## Ba2PdZn (Amm2)
DFT-PBE results
total magnetic moment per atom: 0.00 μB/atom

## MgRh3SiB (P-62m)
DFT-r2SCAN results
density: 8.23 g/cc
energy above the lowest-energy combination of other phases: 57 meV per atom
crystal binding energy relative to isolated atoms: 5.53 eV per atom
DOS at the Fermi level: 0.18 per eV per atom

## CTGS (Ca3Ga3TaSi2O14)
DFT-r2SCAN results
ε_∞: 3.28
wavenumber of the lowest optical phonon at the Γ point: 47 cm^-1
highest Γ-point phonon frequency including LO–TO splitting: 1038 cm^-1
mean infrared-active phonon frequency: 68 cm^-1

## SnWO4 (Cc)
a calculation of effective masses (r2SCAN on HSE06's structure, without spin-orbit coupling) results
remark: or more
electron effective mass in the heaviest direction: 50 mₑ

## PdAu2 (I41/amd)
DFT-r2SCAN results
E_f: -0.10 eV per atom

## Zr5Sb4 (P6_3/mcm), compare: mixture
PBEsol against the same mixture results
PBEsol decomposition energy ΔE_decomp (compound minus competing-phase mixture): 40 meV per atom

## Li2NiP2 (I-4m2)
PBEsol, harmonic results
softest optical mode frequency at q = 0 in GGA-PBEsol (negative if unstable): 184 cm^-1
highest Γ-point phonon frequency without LO-TO splitting (PBEsol): 543 cm^-1
PBEsol frequency of the softest cell-doubling mode (negative values denote imaginary modes): 92 cm^-1
largest imaginary phonon frequency from PBEsol (shown as negative, 0 if none): 0 cm^-1
maximum phonon frequency (PBEsol): 564 cm^-1
mean vibrational frequency calculated with the PBEsol functional: 286 cm^-1

## KSiH3 (R3m)
DFT-r2SCAN results
density: 1.26 g/cc
energy above the lowest-energy combination of other phases: 70 meV per atom
crystal binding energy relative to isolated atoms: 2.66 eV per atom

## Na3PO2S2 (Cm)
r2SCAN+rVV10 results
computed minimum direct energy gap: 4.41 eV

## LiSbS2 (C2/c)
r2SCAN+rVV10 results
m*_DOS,e: 0.85 mₑ
m*_e along the lightest axis: 0.12 mₑ
electron effective mass in the heaviest direction: 1.95 mₑ
CB to CB+1 separation ΔE at the CBM k-point: 0.21 eV
hole density-of-states effective mass: 0.24 mₑ
effective hole mass m_h* along the direction of smallest mass: 0.13 mₑ

## CaSiN2 (I-42d)
r2SCAN+rVV10 results
density: 3.36 g/cc
energy above the lowest-energy combination of other phases: -60 meV per atom
crystal binding energy relative to isolated atoms: 5.65 eV per atom

## NaNbO2F2 (Pc)
r2SCAN+rVV10 results
total magnetic moment per atom: 0.00 μB/atom

## wolframite-type ScTaO4 (P2/c)
an optimally tuned hybrid (PBE-based, with a spin-orbit correction) results
computed lowest direct band gap minus fundamental band gap from the optimally tuned hybrid: 0.00 eV

## AcRuH3 (Pm-3m)
DFT-PBEsol results
computed bandgap: 0.00 eV

## Mg2SiO4 (I4/mmm)
DFT-HSE06 results
E_f: -2.55 eV per atom
experiment: Mg2SiO4 (forsterite, Pnma): formation enthalpy = -2178.5 kJ/mol, or -3.2255 eV/atom (298 K)

## ReGaAl2 (P4_2/mnm)
DFT-r2SCAN results
total magnetic moment per atom: 0.00 μB/atom

## HfI (P4/nmm)
DFT-r2SCAN results
lowest principal plasma energy: 0.29 eV
planar-surface α_s: 64 %
quasi-static Q_LSPR (−ε_1/ε_2) at 633 nm: 0.00
reflectivity at 633 nm: 28 %
daylight transmittance at a film thickness of 10 nm: 51 %

## CdInGaTe4 (I-4)
a fit to the RPA's screening (on r2SCAN's bands) results
range-separation parameter: 1.14 Å⁻¹

## Nb2TcOs (Fm-3m)
DFT-PBEsol results
line resistivity at 8 nm linewidth and 300 K (square cross-section): 40.0 micro-ohm cm

## half-Heusler TiIrSb (F-43m)
DFT-r2SCAN results
electron effective mass: 0.71 mₑ

## SrNiPt2Al2 (Cmmm)
DFT-PBEsol results
line resistivity at 8 nm linewidth and 300 K (square cross-section): 8.2 micro-ohm cm

## CsAuS (Cmcm)
DFT-r2SCAN results
pressure dependence of the mean index of refraction d⟨n⟩/dP: 55.94 10⁻³ per GPa
max. stress optical coefficient (SOC): 49.92 per TPa
maximum acousto-optical figure of merit n⁶p²/(ρv³) for longitudinal sound waves: 168.37 10⁻¹⁵ s³/kg
Brillouin figure (n⁷p²/ρv)_max: 1280.2 10⁻⁹ m² s/kg

## C49 TiSi2
phonons alone in PBEsol, at 300 K results
electron λ_mfp(300 K): 14.6 nm

## KMo2S4 (P-1)
DFT-r2SCAN results
computed bandgap: 0.38 eV